DFT results

r2SCAN+rVV10 gives a loss peak (mostly the O-H stretch of OH bonded to La) in the infrared difference spectrum (after less before, reacting groups only, field normal to the surface, 20 cm-1 line width) of the step La-O-H* + HfCl4 → La-O-HfCl3* + HCl (earlier: LaCp3 binds at O-H and loses Cp as CpH, then H2O replaces the grafted group's Cp with OH, releasing CpH (twice)) on α-cristobalite SiO2(101) slab bearing 4.9 single silanols (≡Si-OH) per square nanometer of surface (simulation cell of 1.6 nm²) (remark: such values missed their lab check in r2SCAN+rVV10; other bonds also changed, which the equation doesn't show; the product may have lower forms) a harmonic normal-mode frequency of 3867 cm⁻¹.